compound & method & remark & effective work function (EWF) [eV] \\
\hline
HfNi on amorphous HfSiO4 & DFT-r2SCAN & a learned potential made the glass; this method failed a lab check: effective work function on HfO₂ & 3.98 \\